{"formula": "monoclinic Ta3MoAs3P", "sg": "#8", "case": "neutral missing Ta atom (site 3 of 3), 24-atom host supercell, chemical potentials taken from the elemental phases", "xc": "SOGGA", "remark": "doubtful: it includes the strain energy of another functional's geometry", "formation energy [eV]": 2.76}
{"formula": "tetragonal Hf2Zr2TiN5", "sg": "#107", "xc": "PET-OMat-S (machine-learned potential)", "lowest optical phonon at the zone centre (negative if imaginary) [cm⁻¹]": 94.84}
{"formula": "L12 NbRu3", "case": "Ag atom occupying a Ru lattice site, 1 out of 24", "xc": "PBEsol", "substitution energy [eV]": 0.70}
{"formula": "rhombohedral KNaSn2Cl6", "sg": "#146", "case": "neutral missing Cl atom (site 1 of 2), 30-atom host supercell, chemical potentials taken from the elemental phases", "xc": "r2SCAN", "formation energy [eV]": 3.27}
{"formula": "tetragonal MgZn2Al2(100) surface", "sg": "#139", "case": "film thickness 7.7 Å", "xc": "HSEsol", "remark": "doubtful", "density of states within about 0.2 eV of the Fermi level [states/eV per atom]": 0.321}
{"formula": "CoO2", "case": "Ni substituting for Co in a sheet, 1 in 12", "xc": "r2SCAN", "lattice constant a [Å]": 2.777, "height between the outermost atoms [Å]": 1.872, "mean distance from the doped site to its 6 nearest neighbours [Å]": 1.862, "change in area per atom [%]": 0.054}
{"formula": "MgCdGe", "sg": "F-43m", "xc": "PBEsol", "computed band gap [eV]": 0.00}
{"formula": "tetragonal Zr2TiCu", "sg": "#123", "xc": "r2SCAN+D3(BJ)-ATM", "formation energy [eV per atom]": -0.07}